Simulation summary

compound, space group, functional, result
Mg2Zn2Ga3, "C2/m, no. 12", r2SCAN, interband ε2 (0.5 eV) 104; interband ε2 (0.75 eV) 67; interband ε2 (1 eV) 58; interband ε2 (1.25 eV) 49; interband ε2 (1.5 eV) 38; interband ε2 (2 eV) 26
Y3CBi, "P4/mbm, no. 127", r2SCAN, interband ε2 (0.5 eV) 30; interband ε2 (0.75 eV) 29; interband ε2 (1 eV) 21; interband ε2 (1.25 eV) 21; interband ε2 (1.5 eV) 14; interband ε2 (2 eV) 7.5
La4BiTeSe2, P2/m, r²SCAN+rVV10, interband ε2 (3 eV) 6.4; interband ε2 (5 eV) 8.7
Zr2Cu3Al, "P6_3/mmc, no. 194", r2SCAN, interband ε2 (0.5 eV) 60; interband ε2 (0.75 eV) 44; interband ε2 (1 eV) 45; interband ε2 (1.25 eV) 37; interband ε2 (1.5 eV) 27; interband ε2 (2 eV) 19